Simulation summary

With HSE06, we obtain for ZrV<sub>2</sub>WN<sub>2</sub> (Pmma, orthorhombic) (remark: doubtful: it includes the strain energy of another functional's geometry) a relative energy E<sub>rel</sub> (reference: P4mm ordering) of -57.89 meV per atom. Calculations on Tl<sub>2</sub>Ag<sub>2</sub>SeS (Pmma, orthorhombic) with HSE06 (remark: doubtful: it includes the strain energy of another functional's geometry) yield a relative energy E<sub>rel</sub> (reference: P4mm ordering) of 0.873 meV per atom. With HSE06, we obtain for Co<sub>2</sub>AgCu (Pmma, orthorhombic) (remark: doubtful: it includes the strain energy of another functional's geometry) a relative energy E<sub>rel</sub> (reference: P4mm ordering) of -21.85 meV per atom. Calculations on Sr2Mg2SiGe (P21/m) with r2SCAN+SOC (remark: doubtful: it includes the strain energy of another functional's geometry) yield a relative energy E<sub>rel</sub> (reference: P4mm ordering) of -0.020 meV per atom. With BEEF-vdW, we obtain for Cs<sub>2</sub>Ca<sub>2</sub>PAs (Pmma, orthorhombic) (remark: doubtful: it includes the strain energy of another functional's geometry) a relative energy E<sub>rel</sub> (reference: P4mm ordering) of -1.182 meV per atom. Calculations on CsKNa<sub>2</sub>Te<sub>2</sub> (P2<sub>1</sub>/m, monoclinic) with HSE06 (remark: doubtful: it includes the strain energy of another functional's geometry) yield a relative energy E<sub>rel</sub> (reference: P4mm ordering) of -3.309 meV per atom. With rSCAN, we obtain for K<sub>2</sub>Mg<sub>2</sub>SbBi (Pmma, orthorhombic) (remark: doubtful: it includes the strain energy of another functional's geometry) a relative energy E<sub>rel</sub> (reference: P4mm ordering) of -0.377 meV per atom. Calculations on LuScNb<sub>2</sub>Si<sub>2</sub> (P2<sub>1</sub>/m, monoclinic) with PET-OMAD-S (machine-learned potential) (remark: doubtful: the cells may differ in a second way, such as a distortion that only some of them made, so their differences needn't come from the stated change) yield a relative energy E<sub>rel</sub> (reference: P4mm ordering) of -3.310 meV per atom. With HSE06, we obtain for MgY<sub>2</sub>Ag (I-4m2, tetragonal) (remark: doubtful: it includes the strain energy of another functional's geometry) a relative energy E<sub>rel</sub> (reference: P4mm ordering) of 11.61 meV per atom. With r2SCAN, we obtain for Ti<sub>3</sub>RuCoCu (I4/mmm, tetragonal) (I4/mmm ordering, 100% unlike pairs) (remark: doubtful: it includes the strain energy of another functional's geometry) a relative energy E<sub>rel</sub> (reference: P4mm ordering) of -25.02 meV per atom. Calculations on TaNbWMo (P4/nmm, tetragonal) with PET-MAD-S 1.6 (machine-learned potential) yield a relative energy E<sub>rel</sub> (reference: P4mm ordering) of -1.417 meV per atom. With PBEsol, we obtain for Ca<sub>2</sub>AlGaN<sub>2</sub> (Ima2, orthorhombic) a relative energy E<sub>rel</sub> (reference: P4mm ordering) of 5.572 meV per atom.